Simulation summary

zinc-blende AlAs (space group F-43m), +4.5% shear strain between [001] and [110] by DFT-r2SCAN → ⟨dNN⟩ 2.437 angstrom, shortest bond length from Al to its first coordination sphere 2.437 angstrom, d_max from Al to its first coordination shell 2.482 angstrom